Computed values

compound; space group; system; method; remark; result
GeSn2S3Se3; Cm, no. 8; two-dimensional structure, 2L; PBE0@PBE; doubtful; E_vac − E_VBM 6.54 eV
CoSi; -; film, in (001) orientation,, approx. thickness 9 Å, Ni instead of the outermost Co; PBEsol; -; DOS within ~0.2 eV of E_F 0.469 states/eV per atom
LiNS3; R-3c, no. 167; -; revPBE+D3(BJ); -; heat of formation -0.14 eV atom⁻¹
Ti2Ni2GeSi; P21/m; -; MACE-MPA-0 (machine-learned potential); -; heat of formation -0.77 eV atom⁻¹
SnSi3Ge4; P-43m; -; LDA; -; V/N 22.1 Å^3/atom
SnGeSe2S2; P2/m; -; HSE06; -; calculated bandgap energy 0.86 eV
SnHgSeTe; R3m, no. 160; two-dimensional structure, 1-layer; PBE+D3(BJ); -; heat of formation 0.00 eV atom⁻¹
Mo2Se3Te; P3m1; neutral Mo vacancy (next to 3 Se and 3 Te), 24-atom cell, from the pure elements; r2SCAN+rVV10; doubtful: it includes the strain energy of another functional's geometry; formation enthalpy 3.97 eV
ordered Rb0.5K0.5Cl(110) surface; P4/mmm, no. 123; t_film = 9.4 Å; LDA; -; specific surface energy 0.17 J/m²
Ta3NbS7Se; P3m1, no. 156; neutral S vacancy (site 5 of 7), 36-atom cell, chemical potentials of the pure elements; PET-OMat-S (machine-learned potential); doubtful: it includes the strain energy of another functional's geometry; formation enthalpy 2.99 eV
TiSnSe4; P2/m, no. 10; two-dimensional structure, 1-layer; LDA; -; DOS within ~0.2 eV of E_F 0.221 states/eV per atom
antifluorite Rb2Se(111) surface; Fm-3m, no. 225; t_film = 13.8 Å; PBEsol; -; calculated bandgap energy 1.79 eV
Fe2Co; Fmmm, no. 69; -; PET-OMat-S (machine-learned potential); -; heat of formation -0.01 eV atom⁻¹
NbWS3Se; P3m1, no. 156; neutral Nb vacancy, 24-atom cell, chemical potentials of the pure elements; PET-OMAD-S (machine-learned potential); doubtful: it includes the strain energy of another functional's geometry; formation enthalpy 5.92 eV
NiPSeS2; -; two-dimensional structure; PBE; not the ground state; largest single-site spin moment (m_max) 1.217 μ_B
spinel MgAl2S4; -; neutral Mg vacancy, supercell of 28 atoms; LAK; -; "net spin magnetization integrated over the cell 2 μ_B; largest single-site spin moment (m_max) 0.307 μ_B"
Hf2ZrSe6; R-3, no. 148; -; r2SCAN+D3(BJ)-ATM; -; calculated lowest direct bandgap 1.409 eV
YInAl2O6; R32; -; PBE; -; effective mass of electrons 0.34 m₀
BiSbSeTe2; Pm, no. 6; two-dimensional structure, 1-layer; PET-OMAD-S+D3(BJ) (machine-learned potential); -; energy of cleavage 0.76 J/m²
ordered Hf0.625Zr0.375Si; C2, no. 5; -; PBE; -; "density 8.334 g/cm3; mean NN distance 2.579 angstrom; unit-cell parameter a 8.376 angstrom; lattice parameter b 9.884 angstrom; c lattice constant 7.482 angstrom; angle between the a and c axes of the conventional cell 116.5 degrees"
Zn2SnSiO6; Cm, no. 8; -; r²SCAN; doubtful: it includes the strain energy of another functional's geometry; energy of mixing ΔE_mix (reference states: ZnSnO3 and ZnSiO3, both in space group C2/m) 71.96 meV/atom
W2AuAl5; P4/mmm, no. 123; neutral antisite Al on the W sublattice (next to 8 Al and 4 Au), 32-atom cell, chemical potentials of the pure elements; PBE; -; formation enthalpy 0.13 eV
Ca2Au2Pb(100) surface; P4/mbm, no. 127; t_film = 4.0 Å; PBEsol+D3(BJ); -; E_vac − E_F 3.33 eV
ReO3; P6322, no. 182; Re-site vanadium, +1.5% biaxial strain in the (0001) plane, 1/6 doping; PET-MAD-S 1.6 (machine-learned potential); -; substitutional energy -1.78 eV
ordered Ba0.8Sr0.2; I4/m, no. 87; -; PET-MAD-S 1.6 (machine-learned potential); -; "G_H 5.04 GPa; VRH-averaged elastic modulus E 12.47 GPa; C11 14.29 GPa; C12 1.25 GPa; C13 6.85 GPa; C33 15.11 GPa"
CaGa; Cmcm, no. 63; Ga-site Sn, Sn doping level: 25%; RPBE; -; DOS within ~0.4 eV of E_F 0.543 states/eV per atom
InAl4Sb5; Cm; neutral Al vacancy (site 4 of 4), 30-atom cell, from the pure elements; PET-OMat-S (machine-learned potential); -; formation enthalpy 1.69 eV
PtS2(001) surface; Pa-3, no. 205; t_film = 8.7 Å; r²SCAN; doubtful: the cells may differ in a second way, such as a distortion that only some of them made, so their differences needn't come from the stated change; E_vac − E_VBM 5.54 eV
C; R-3m, no. 166; neutral C vacancy (site 2 of 2), supercell of 36 atoms; rVV10; -; "average displacement of first-nearest-neighbor atoms away from the defect site 0.054 angstrom; maximum host-atom displacement 0.080 angstrom"
TiW2CN2; P-6m2; -; PBEsol; -; V/N 9.9 Å^3/atom
BaPbSO6; F-43m; neutral Ba vacancy, 36-atom cell; PBE; doubtful: the average over energy may be far from the value at the Fermi level itself, and can even change the other way; DOS within ~0.4 eV of E_F 0.879 states/eV per atom
W4Mo3N7; P-6m2, no. 187; -; r²SCAN; -; DOS within ~0.4 eV of E_F 0.540 states/eV per atom